{"compound": "zinc-blende SiGe", "space_group": "F-43m", "system": "(110) surface, 11.8 Å film, hydrogen-capped", "method": "DFT-PBEsol", "ionization potential [eV]": 4.5}
{"compound": "cubic ZrNF", "space_group": "F-43m", "system": "(110)-oriented surface, thickness t = 3.6 Å", "method": "DFT-PBE", "ionization potential [eV]": 5.6}
{"compound": "trigonal ordered Si₀.₅Ge₀.₂₅Sn₀.₂₅", "space_group": "P3m1", "system": "(11-20)-oriented surface, H-capped slab of thickness 6.2 Å", "method": "DFT-PBE", "ionization potential [eV]": 5.1}
{"compound": "orthorhombic Li₉Bi₂Sb", "space_group": "Immm", "system": "(001)-oriented surface, thickness t = 21.0 Å", "method": "optB88-vdW", "ionization potential [eV]": 4.3}
{"compound": "orthorhombic Ta₂O₅", "space_group": "Cmmm", "system": "(010)-oriented surface, thickness t = 19.5 Å", "method": "DFT-PBE", "ionization potential [eV]": 5.5}
{"compound": "orthorhombic GeSi₅", "space_group": "Imm2", "system": "(100)-oriented surface, H-capped slab of thickness 5.8 Å", "method": "HSEsol", "ionization potential [eV]": 5.3}
{"compound": "anti-PbCl2-type Rb₂S", "system": "(010)-oriented surface, thickness t = 7.6 Å", "method": "PBE+D3", "ionization potential [eV]": 2.2}
{"compound": "ordered Cd₀.₅Zn₀.₅Te", "system": "(110) surface slab, film thickness ~9 Å", "method": "revPBE", "ionization potential [eV]": 5.1}
{"compound": "MgSn3O4", "system": "sheet", "method": "DFT-r2SCAN", "remark": "doubtful", "ionization potential [eV]": 5.6}
{"compound": "monoclinic HfGeN₂O", "space_group": "Cc", "system": "(010)-oriented surface, thickness t = 9.3 Å", "method": "TPSS", "ionization potential [eV]": 4.4}
{"compound": "monoclinic ordered In₀.₂₅Al₀.₇₅As", "space_group": "Cm", "system": "(010)-oriented surface, thickness t = 10.2 Å", "method": "DFT-PBEsol", "ionization potential [eV]": 5.3}
{"compound": "NaCl-type RbH", "system": "(110)-oriented surface, thickness t = 6.3 Å", "method": "PBE+D3(BJ)", "ionization potential [eV]": 3.1}